Relaxed structures from a DFT study of Zr on W's site at the 1/2⟨111⟩ 71° mixed dislocation in W (Im-3m)

They can include metastable forms and reference structures, such as a clean host or a free molecule. Learned potentials proposed many of the starting structures, and made any amorphous part.

The defect in the dipole's cell (W608Zr), relaxed in PBEsol with the first 411 atoms held:
609
Lattice="37.532 0 -0.4553 1.2473 31.2353 0.4388 0 0 8.1959" pbc="T T T"
W 36.922 8.81 -0.157
W 25.342 1.913 -0.13
W 33.29 2.059 -0.055
W 29.279 4.149 -0.1
W 21.42 4.219 -0.142
W 37.208 4.397 -0.07
W 25.363 6.362 -0.116
W 33.159 6.452 -0.11
W 17.566 6.561 -0.118
W 29.231 8.595 -0.12
W 21.526 8.669 -0.101
W 17.797 11.057 -0.054
W 37.399 0.061 0.01
W 13.908 8.953 -0.039
W 6.756 9.249 0.12
W 10.371 11.446 0.058
W 6.653 13.708 0.131
W 2.994 11.273 0.212
W 22.564 31.059 0.244
W 3.523 6.744 0.343
W 30.574 30.956 0.372
W 3.838 2.419 0.469
W 34.691 28.949 0.456
W 7.911 0.322 0.568
W 7.907 4.784 0.565
W 15.943 0.062 0.672
W 20.04 2.066 0.737
W 11.978 2.424 0.666
W 35.546 11.012 0.735
W 27.98 1.911 0.811
W 24.043 4.155 0.781
W 31.907 4.207 0.823
W 16.131 4.413 0.751
W 27.957 6.356 0.797
W 20.171 6.474 0.792
W 35.771 6.537 0.798
W 12.288 6.76 0.789
W 24.091 8.611 0.802
W 31.803 8.641 0.783
W 16.423 8.842 0.838
W 20.313 10.959 0.836
W 35.968 2.169 0.872
W 12.826 11.303 0.92
W 16.62 13.393 0.892
W 16.709 17.959 0.935
W 9.076 9.259 1.008
W 9.16 13.718 0.997
W 12.926 15.843 0.955
W 9.161 18.182 1.005
W 5.337 20.39 1.029
W 12.977 20.359 0.983
W 1.452 22.523 1.033
W 16.852 22.491 0.982
W 9.16 22.655 1.008
W 13.052 24.835 1.013
W 5.264 24.85 1.003
W 1.271 26.945 0.972
W 17.036 26.93 1.043
W 9.16 27.111 1.008
W 5.193 29.272 0.968
W 13.122 29.267 1.047
W 5.451 11.428 1.072
W 1.678 13.475 1.123
W 5.385 15.907 1.051
W 1.591 18.018 1.079
W 21.138 28.942 1.104
W 1.912 8.925 1.174
W 25.244 30.956 1.188
W 2.36 4.516 1.311
W 6.277 6.861 1.318
W 33.258 31.059 1.315
W 2.561 0.18 1.399
W 6.558 2.53 1.437
W 37.383 29.07 1.386
W 10.575 0.283 1.526
W 14.682 2.297 1.61
W 10.719 4.663 1.593
W 22.698 1.971 1.667
W 30.627 1.967 1.747
W 26.66 4.128 1.707
W 18.784 4.309 1.671
W 34.549 4.293 1.742
W 22.768 6.404 1.702
W 30.556 6.389 1.712
W 14.949 6.658 1.708
W 26.66 8.584 1.707
W 18.968 8.748 1.732
W 34.368 8.715 1.682
W 11.452 9.096 1.848
W 15.3 11.17 1.795
W 15.421 15.735 1.838
W 7.911 11.514 1.931
W 11.654 13.638 1.864
W 7.902 15.95 1.929
W 11.69 18.141 1.892
W 15.507 20.279 1.878
W 7.886 20.421 1.924
W 4.017 22.598 1.932
W 11.729 22.629 1.912
W 15.649 24.765 1.923
W 7.863 24.883 1.917
W 3.912 27.032 1.891
W 11.777 27.084 1.933
W 7.839 29.327 1.903
W 4.376 9.074 2.019
W 4.16 13.613 1.998
W 4.102 18.114 1.963
W 15.78 29.173 1.978
W 19.877 31.177 2.043
W 0.517 11.131 2.072
W 27.909 30.916 2.146
W 0.861 6.637 2.158
W 35.952 31.177 2.249
W 5.245 0.282 2.342
W 1.129 2.289 2.257
W 5.096 4.655 2.27
W 9.261 2.533 2.429
W 13.256 0.18 2.469
W 17.369 2.176 2.541
W 9.531 6.867 2.54
W 25.342 1.913 2.602
W 29.279 4.149 2.632
W 21.42 4.219 2.59
W 13.451 4.529 2.555
W 25.363 6.362 2.616
W 33.159 6.452 2.622
W 17.566 6.561 2.614
W 29.231 8.595 2.612
W 21.526 8.669 2.631
W 36.922 8.81 2.575
W 37.399 0.061 2.742
W 33.29 2.059 2.677
W 37.208 4.397 2.662
W 13.908 8.953 2.693
W 17.797 11.057 2.678
W 14.137 13.515 2.74
W 10.371 11.446 2.79
W 10.42 15.925 2.807
W 14.206 18.062 2.78
W 6.628 18.173 2.849
W 10.435 20.409 2.82
W 6.588 22.644 2.835
W 14.294 22.57 2.815
W 2.66 24.786 2.824
W 10.456 24.877 2.831
W 6.541 27.09 2.815
W 2.529 29.18 2.769
W 10.478 29.326 2.844
W 6.756 9.249 2.852
W 2.994 11.273 2.944
W 6.653 13.708 2.863
W 2.88 15.809 2.904
W 2.798 20.323 2.869
W 14.401 27.02 2.856
W 18.451 29.062 2.905
W 22.564 31.059 2.976
W 3.523 6.744 3.075
W 30.574 30.956 3.104
W 3.838 2.419 3.201
W 34.69 28.949 3.188
W 7.911 0.322 3.3
W 7.907 4.784 3.297
W 15.943 0.062 3.404
W 11.978 2.424 3.398
W 27.98 1.911 3.543
W 20.04 2.066 3.469
W 24.043 4.155 3.513
W 16.131 4.413 3.483
W 27.957 6.356 3.529
W 20.171 6.474 3.524
W 35.771 6.537 3.53
W 12.288 6.76 3.521
W 24.091 8.611 3.534
W 31.803 8.641 3.515
W 35.546 11.012 3.467
W 35.968 2.169 3.604
W 31.907 4.207 3.555
W 16.423 8.842 3.57
W 20.313 10.959 3.568
W 16.62 13.393 3.624
W 9.076 9.259 3.741
W 12.826 11.303 3.652
W 9.16 13.718 3.729
W 12.926 15.843 3.687
W 16.709 17.959 3.667
W 9.161 18.182 3.737
W 12.977 20.359 3.715
W 16.852 22.491 3.714
W 9.16 22.655 3.74
W 13.052 24.835 3.745
W 5.264 24.85 3.735
W 1.271 26.945 3.704
W 9.16 27.111 3.74
W 5.193 29.272 3.7
W 5.451 11.428 3.804
W 5.385 15.907 3.783
W 1.591 18.018 3.811
W 5.337 20.39 3.761
W 1.452 22.523 3.765
W 17.036 26.93 3.775
W 21.138 28.942 3.835
W 13.122 29.267 3.779
W 1.912 8.925 3.906
W 1.678 13.475 3.855
W 25.244 30.956 3.92
W 2.36 4.516 4.043
W 6.277 6.861 4.05
W 33.258 31.059 4.047
W 2.561 0.18 4.131
W 37.383 29.07 4.118
W 6.558 2.53 4.169
W 10.576 0.283 4.258
W 14.682 2.297 4.342
W 10.719 4.663 4.325
W 22.698 1.971 4.399
W 26.66 4.128 4.439
W 18.784 4.309 4.403
W 22.768 6.404 4.434
W 30.556 6.389 4.444
W 14.949 6.658 4.44
W 26.66 8.584 4.439
W 34.368 8.715 4.414
W 30.627 1.967 4.479
W 34.549 4.293 4.474
W 18.968 8.748 4.464
W 15.3 11.17 4.526
W 11.452 9.096 4.58
W 11.655 13.638 4.596
W 15.421 15.735 4.57
W 11.69 18.141 4.624
W 15.507 20.279 4.61
W 11.729 22.629 4.644
W 7.863 24.883 4.649
W 3.912 27.032 4.623
W 7.839 29.327 4.635
W 7.911 11.514 4.663
W 4.16 13.613 4.73
W 7.902 15.95 4.661
W 4.102 18.114 4.695
W 7.886 20.421 4.656
W 4.017 22.598 4.664
W 15.649 24.765 4.655
W 11.777 27.084 4.665
W 15.78 29.173 4.71
W 4.376 9.074 4.751
W 0.517 11.131 4.804
W 19.877 31.177 4.775
W 0.861 6.637 4.89
W 27.908 30.916 4.878
W 1.129 2.289 4.989
W 5.096 4.655 5.002
W 35.952 31.177 4.981
W 5.245 0.282 5.074
W 13.256 0.18 5.201
W 9.261 2.533 5.161
W 25.342 1.913 5.334
W 17.369 2.176 5.273
W 21.42 4.219 5.322
W 13.451 4.529 5.287
W 25.363 6.362 5.348
W 17.566 6.561 5.346
W 9.53 6.866 5.272
W 29.231 8.595 5.344
W 36.922 8.81 5.307
W 33.29 2.059 5.409
W 29.279 4.149 5.364
W 37.207 4.397 5.394
W 33.159 6.452 5.354
W 21.526 8.669 5.363
W 13.908 8.953 5.425
W 17.797 11.057 5.41
W 37.399 0.061 5.474
W 10.371 11.446 5.522
W 14.137 13.515 5.472
W 10.42 15.925 5.539
W 14.206 18.062 5.511
W 14.294 22.57 5.547
W 6.541 27.09 5.547
W 2.529 29.18 5.501
W 6.756 9.249 5.584
W 6.653 13.708 5.595
W 2.88 15.809 5.636
W 6.628 18.173 5.581
W 2.798 20.323 5.601
W 10.435 20.409 5.552
W 6.588 22.644 5.567
W 2.66 24.786 5.556
W 10.456 24.877 5.563
W 14.401 27.02 5.588
W 18.451 29.062 5.637
W 10.478 29.326 5.576
W 2.994 11.273 5.676
W 22.564 31.059 5.708
W 3.523 6.744 5.807
W 30.574 30.956 5.836
W 3.838 2.419 5.933
W 34.69 28.949 5.92
W 7.911 0.322 6.032
W 7.907 4.784 6.029
W 15.943 0.062 6.136
W 11.978 2.424 6.13
W 20.04 2.066 6.201
W 24.043 4.155 6.245
W 16.131 4.413 6.215
W 31.803 8.641 6.246
W 35.546 11.012 6.199
W 27.98 1.911 6.275
W 35.968 2.169 6.336
W 31.907 4.207 6.287
W 27.957 6.356 6.261
W 20.171 6.474 6.256
W 35.771 6.537 6.262
W 12.288 6.76 6.253
W 24.091 8.611 6.266
W 16.423 8.842 6.302
W 20.313 10.959 6.3
W 12.826 11.303 6.384
W 16.62 13.393 6.356
W 12.926 15.843 6.419
W 16.709 17.959 6.399
W 12.977 20.359 6.447
W 16.852 22.491 6.446
W 1.271 26.945 6.436
W 5.193 29.272 6.432
W 9.076 9.26 6.472
W 5.451 11.428 6.536
W 9.16 13.718 6.46
W 5.385 15.907 6.515
W 1.591 18.018 6.543
W 9.161 18.182 6.469
W 5.337 20.39 6.493
W 1.452 22.523 6.497
W 9.16 22.655 6.472
W 13.052 24.835 6.477
W 5.264 24.85 6.467
W 17.036 26.93 6.507
W 9.16 27.111 6.472
W 13.122 29.267 6.511
W 1.912 8.925 6.638
W 1.678 13.475 6.587
W 21.138 28.942 6.567
W 25.244 30.956 6.652
W 2.36 4.516 6.775
W 6.277 6.861 6.782
W 33.258 31.059 6.779
W 2.561 0.18 6.863
W 6.558 2.53 6.901
W 37.383 29.07 6.85
W 10.575 0.283 6.99
W 22.698 1.971 7.132
W 14.682 2.297 7.074
W 18.784 4.309 7.135
W 10.719 4.663 7.057
W 34.368 8.715 7.146
W 30.627 1.967 7.211
W 26.66 4.128 7.171
W 34.549 4.293 7.206
W 22.768 6.404 7.166
W 30.556 6.389 7.176
W 14.949 6.658 7.172
W 26.66 8.584 7.171
W 18.968 8.748 7.196
W 11.452 9.096 7.312
W 15.3 11.17 7.259
W 11.654 13.638 7.328
W 15.421 15.735 7.302
W 15.507 20.279 7.342
W 7.911 11.514 7.395
W 7.902 15.95 7.393
W 4.102 18.114 7.427
W 11.69 18.141 7.356
W 7.886 20.421 7.388
W 4.017 22.598 7.396
W 11.729 22.629 7.376
W 15.649 24.765 7.387
W 7.863 24.883 7.381
W 3.912 27.032 7.355
W 11.777 27.084 7.397
W 15.78 29.173 7.442
W 7.839 29.327 7.367
W 4.376 9.074 7.483
W 0.517 11.131 7.536
W 4.16 13.613 7.462
W 19.877 31.177 7.507
W 0.861 6.637 7.622
W 27.909 30.916 7.61
W 1.129 2.289 7.721
W 5.096 4.655 7.734
W 35.952 31.177 7.713
W 5.245 0.282 7.806
W 13.256 0.18 7.933
W 9.261 2.532 7.893
W 17.369 2.176 8.005
W 13.451 4.529 8.019
W 9.531 6.866 8.004
W 14.137 13.515 8.204
W 14.206 18.062 8.244
W 2.529 29.18 8.234
W 10.42 15.925 8.271
W 6.628 18.173 8.313
W 2.798 20.323 8.333
W 10.435 20.409 8.284
W 6.588 22.644 8.299
W 14.294 22.57 8.279
W 2.66 24.786 8.288
W 10.456 24.877 8.295
W 14.401 27.02 8.32
W 6.541 27.09 8.279
W 10.478 29.326 8.308
W 2.88 15.809 8.368
W 18.451 29.062 8.369
W 33.023 10.914 -0.154
W 36.726 13.341 -0.214
W 25.384 10.828 -0.106
W 29.192 13.062 -0.135
W 21.613 13.175 -0.065
W 26.289 24.389 0.168
W 22.368 26.71 0.159
W 26.558 28.709 0.285
W 30.727 26.589 0.443
W 35.305 20.107 0.642
W 34.96 24.602 0.555
W 31.719 13.123 0.749
W 35.433 15.553 0.688
W 31.664 17.622 0.714
W 31.445 22.167 0.692
W 27.934 10.816 0.79
W 24.129 13.096 0.823
W 27.919 15.278 0.785
Zr 27.909 19.732 0.783
W 20.398 15.503 0.876
W 24.162 17.596 0.852
W 20.519 20.069 0.919
W 24.368 22.144 0.868
W 20.87 24.581 1.006
W 25.098 26.582 1.122
W 29.263 28.711 1.278
W 29.545 24.394 1.403
W 33.461 26.723 1.403
W 37.808 20.226 1.523
W 33.909 22.313 1.537
W 37.582 24.701 1.46
W 34.231 13.219 1.634
W 37.921 15.684 1.569
W 34.143 17.762 1.589
W 30.399 19.812 1.649
W 30.484 10.846 1.685
W 22.842 10.878 1.73
W 26.658 13.053 1.709
W 30.439 15.323 1.666
W 26.648 17.491 1.731
W 26.742 22.022 1.719
W 19.111 13.279 1.779
W 22.893 15.394 1.759
W 19.199 17.846 1.822
W 22.988 19.936 1.8
W 19.396 22.396 1.876
W 23.532 24.48 1.924
W 19.689 26.826 1.963
W 23.84 28.817 2.048
W 27.913 26.464 2.15
W 31.983 28.822 2.245
W 36.145 26.841 2.329
W 36.432 22.428 2.415
W 32.299 24.497 2.371
W 36.726 13.341 2.518
W 32.942 15.427 2.541
W 36.629 17.896 2.471
W 32.827 19.964 2.498
W 25.385 10.828 2.625
W 33.023 10.915 2.577
W 29.193 13.061 2.597
W 25.402 15.313 2.637
W 29.171 17.518 2.59
W 29.069 22.004 2.598
W 21.612 13.176 2.666
W 17.91 15.619 2.723
W 21.681 17.722 2.707
W 25.44 19.796 2.67
W 18.023 20.182 2.768
W 21.909 22.286 2.754
W 18.254 24.678 2.831
W 26.286 24.386 2.906
W 22.367 26.71 2.891
W 26.558 28.709 3.017
W 30.727 26.588 3.177
W 34.96 24.602 3.287
W 35.433 15.553 3.421
W 31.665 17.619 3.449
W 35.309 20.107 3.373
W 31.451 22.168 3.427
W 27.934 10.816 3.522
W 31.719 13.121 3.483
W 27.921 15.277 3.521
W 27.907 19.726 3.547
W 24.128 13.093 3.554
W 20.398 15.503 3.608
W 24.159 17.597 3.586
W 24.362 22.145 3.602
W 20.517 20.069 3.652
W 20.87 24.581 3.738
W 25.096 26.584 3.853
W 29.262 28.711 4.01
W 29.548 24.388 4.132
W 33.462 26.723 4.134
W 37.582 24.701 4.192
W 37.921 15.684 4.301
W 34.145 17.763 4.32
W 37.806 20.226 4.255
W 33.912 22.313 4.269
W 30.483 10.845 4.416
W 26.657 13.053 4.439
W 34.231 13.219 4.366
W 30.438 15.324 4.397
W 30.378 19.812 4.369
W 26.742 21.994 4.437
W 22.843 10.879 4.462
W 19.111 13.279 4.511
W 22.893 15.392 4.489
W 26.656 17.511 4.452
W 22.989 19.935 4.531
W 19.198 17.845 4.554
W 19.395 22.397 4.608
W 23.531 24.481 4.656
W 19.688 26.826 4.695
W 23.84 28.816 4.781
W 27.913 26.461 4.881
W 31.984 28.822 4.977
W 36.433 22.429 5.148
W 32.299 24.497 5.104
W 36.145 26.842 5.061
W 36.629 17.896 5.204
W 32.831 19.965 5.229
W 33.023 10.915 5.31
W 29.193 13.062 5.331
W 36.726 13.341 5.25
W 32.941 15.426 5.274
W 29.171 17.52 5.312
W 29.065 22.004 5.325
W 25.385 10.827 5.358
W 21.612 13.175 5.399
W 25.398 15.306 5.368
W 21.681 17.723 5.44
W 25.44 19.794 5.392
W 17.91 15.619 5.455
W 18.023 20.182 5.501
W 21.908 22.285 5.487
W 26.286 24.383 5.635
W 18.254 24.678 5.564
W 22.367 26.71 5.623
W 26.559 28.709 5.749
W 30.73 26.592 5.908
W 34.96 24.602 6.019
W 35.306 20.107 6.105
W 31.72 13.119 6.214
W 27.916 15.276 6.245
W 35.433 15.553 6.152
W 31.667 17.623 6.175
W 27.911 19.726 6.214
W 31.45 22.167 6.153
W 27.934 10.816 6.253
W 24.128 13.095 6.286
W 20.398 15.503 6.34
W 24.161 17.593 6.312
W 24.362 22.146 6.328
W 20.515 20.069 6.384
W 20.87 24.58 6.47
W 25.098 26.581 6.584
W 29.263 28.711 6.742
W 29.548 24.392 6.86
W 37.582 24.701 6.924
W 33.462 26.723 6.867
W 37.921 15.684 7.033
W 37.807 20.226 6.987
W 33.911 22.314 7.002
W 30.483 10.846 7.149
W 34.231 13.219 7.099
W 30.435 15.33 7.128
W 34.145 17.762 7.053
W 30.379 19.814 7.091
W 22.843 10.879 7.194
W 26.658 13.052 7.173
W 19.111 13.279 7.243
W 22.892 15.392 7.223
W 26.657 17.508 7.174
W 26.739 21.994 7.164
W 19.199 17.845 7.287
W 22.993 19.934 7.262
W 19.396 22.397 7.34
W 23.531 24.481 7.389
W 19.688 26.826 7.427
W 23.84 28.817 7.513
W 27.913 26.464 7.613
W 31.984 28.822 7.71
W 32.298 24.495 7.836
W 36.145 26.841 7.793
W 36.628 17.897 7.936
W 36.432 22.428 7.88
W 32.941 15.428 8.005
W 29.179 17.501 8.033
W 32.832 19.966 7.96
W 29.066 22.032 8.042
W 25.397 15.305 8.1
W 25.42 19.794 8.112
W 17.91 15.619 8.187
W 21.683 17.722 8.172
W 18.022 20.182 8.233
W 21.911 22.285 8.219
W 18.254 24.678 8.296
